DFT results

Ac2WN4 (space group C2/m) | r2SCAN meta-GGA | splitting of the top two valence bands 0.02 eV
Cl₅RhY₄ (space group No. 12) | r2SCAN+rVV10 | d$_{NN}$(Y–Rh) 2.66 Å | d$_{NN}$(Y–Cl) 2.74 Å
Cr$_6$C$_2$N (space group P$\bar{3}$1m, trigonal) | r2SCAN meta-GGA | electric field gradient (EFG) V$_{zz}$ at chromium nuclei -3.24 ×10²¹ V/m² | chromium electric field gradient (EFG) asymmetry parameter 0.74 | magnitude of e²qQ/h at the Cr site 11.7 MHz | position of the highest-frequency peak in the chromium NQR spectrum 6.38 MHz | electric field gradient (EFG) V$_{zz}$ at carbon nuclei 0.38 ×10²¹ V/m² | carbon electric field gradient (EFG) asymmetry parameter 0.80
LiBaCuAs2 (space group I-4m2) | r2SCAN meta-GGA | ρλ product along the least favorable axis 120 ×10⁻¹⁶ Ω m²